Computed values

Calculations on ZnSn2Sb2(215) [I4_1/amd, tetragonal] with r²SCAN+rVV10 yield a surface energy γ of 0.64 J/m².
With r²SCAN, we obtain for A15 Nb3In(221) a surface energy γ of 2.08 J/m².
Calculations on CaMg(PO4)F(100) [C2/c, monoclinic] with r²SCAN yield a surface energy γ of 0.57 J/m².
Calculations on Mg3Te2Se(010) [Cc, monoclinic] with r²SCAN+rVV10 yield a surface energy γ of 0.51 J/m².